Calculated properties

HSE06 on r2SCAN geometries run on InGaZnO4 quenched into the amorphous state at 3 K ps⁻¹, Ga atom (bonded to 4 O at 1.77 to 1.94 Å), defect-free, melt-quenched sample 7 (remark: such values missed their lab check; a learned potential made the glass) finished: quadrupole coupling C_Q of ⁷¹Ga = 28.2 MHz